DFT results

Compound	Symmetry	Functional	Result
NbAl<sub>5</sub>	R-3c, no. 167	r²SCAN	density 3.93 g/cm³; energy above competing phases 57 meV/atom; cohesive energy 4.33 eV/atom; states at Fermi level 0.21 per eV per atom
Y<sub>5</sub>Si<sub>3</sub>B	P6<sub>3</sub>/mcm, no. 193	r²SCAN	density 4.42 g/cm³; energy above competing phases 166 meV/atom; cohesive energy 5.15 eV/atom; states at Fermi level 0.78 per eV per atom
Cs<sub>2</sub>RbTa<sub>3</sub>O<sub>6</sub>(BO<sub>3</sub>)<sub>2</sub>	Amm2, no. 38	r²SCAN	density 6.70 g/cm³; energy above competing phases 28 meV/atom; cohesive energy 6.43 eV/atom
LiMgMn<sub>2</sub>GeAs	Pmma, no. 51	r²SCAN	density 4.57 g/cm³; cohesive energy 3.23 eV/atom; states at Fermi level 0.058 per eV per atom
LiBiS<sub>2</sub>	Pnma, no. 62	r²SCAN	density 4.90 g/cm³; energy above competing phases 12 meV/atom; cohesive energy 3.28 eV/atom
MgSn<sub>3</sub>Sb<sub>3</sub>As	Pm-3m, no. 221	r²SCAN	density 6.31 g/cm³; energy above competing phases 176 meV/atom; cohesive energy 2.76 eV/atom; states at Fermi level 0.53 per eV per atom
Lu<sub>3</sub>Au<sub>3</sub>Bi<sub>4</sub>	I-43d, no. 220	r2SCAN+rVV10	density 13.15 g/cm³; cohesive energy 4.15 eV/atom
Ti<sub>3</sub>AlO	Cmcm, no. 63	r²SCAN	density 4.52 g/cm³; energy above competing phases 2 meV/atom; cohesive energy 5.48 eV/atom; states at Fermi level 0.57 per eV per atom
LiVFe<sub>2</sub>Si<sub>2</sub>	P-3m1, no. 164	r²SCAN	density 5.40 g/cm³; cohesive energy 4.39 eV/atom; states at Fermi level 0.367 per eV per atom
Sr<sub>5</sub>Bi<sub>3</sub>O<sub>12</sub>	P-1, no. 2	r²SCAN	density 6.75 g/cm³; energy above competing phases 8 meV/atom; cohesive energy 4.64 eV/atom; states at Fermi level 0.14 per eV per atom
LiAl<sub>2</sub>AsS<sub>2</sub>	I-4m2, no. 119	r²SCAN	density 2.67 g/cm³; energy above competing phases 47 meV/atom; cohesive energy 4.07 eV/atom
Mn<sub>23</sub>SbO<sub>48</sub>	Cmmm, no. 65	r2SCAN+U	density 5.28 g/cm³; energy above competing phases 5 meV/atom; states at Fermi level 0.06 per eV per atom
Ge2SeS	R3m	r2SCAN+rVV10	density 4.90 g/cm³; energy above competing phases 81 meV/atom; cohesive energy 3.66 eV/atom
NaSrLaZn<sub>3</sub>O<sub>6</sub>	P2<sub>1</sub>2<sub>1</sub>2<sub>1</sub>, no. 19	r²SCAN	density 5.64 g/cm³; energy above competing phases 27 meV/atom; cohesive energy 4.61 eV/atom
LuAgMgTe3	R3m	r²SCAN	density 5.98 g/cm³; energy above competing phases 29 meV/atom; cohesive energy 3.61 eV/atom
MgNi<sub>4</sub>As<sub>2</sub>	P4<sub>2</sub>/mnm, no. 136	r²SCAN	density 7.30 g/cm³; energy above competing phases 11 meV/atom; cohesive energy 4.05 eV/atom; states at Fermi level 0.50 per eV per atom
YHfZrPt<sub>2</sub>AuSb<sub>4</sub>	I2<sub>1</sub>2<sub>1</sub>2<sub>1</sub>, no. 24	r²SCAN	density 10.83 g/cm³; energy above competing phases 112 meV/atom; cohesive energy 4.94 eV/atom
Sr3HfV2O9	P-3m1	r²SCAN	density 6.27 g/cm³; energy above competing phases 26 meV/atom; cohesive energy 6.33 eV/atom; states at Fermi level 0.16 per eV per atom
Bi(IO3)(SO4)	P21/c	r2SCAN+rVV10	density 5.74 g/cm³; energy above competing phases 31 meV/atom; cohesive energy 3.81 eV/atom
MnFeRh2	P4/mmm	r²SCAN	density 9.51 g/cm³; energy above competing phases -7 meV/atom; cohesive energy 5.05 eV/atom; states at Fermi level 0.24 per eV per atom
CoOs<sub>2</sub>P<sub>6</sub>	P-1, no. 2	r²SCAN	density 8.10 g/cm³; energy above competing phases 24 meV/atom; cohesive energy 5.14 eV/atom
tetragonal TlZn2AuTe4	I-42m	r²SCAN	density 6.88 g/cm³; energy above competing phases 73 meV/atom; cohesive energy 2.51 eV/atom
LiSm3SnS7	P63	HSE	density 5.06 g/cm³; energy above competing phases -3 meV/atom
BiAsTeSeS	R3m, no. 160	rev-vdW-DF2	density 6.53 g/cm³; energy above competing phases 71 meV/atom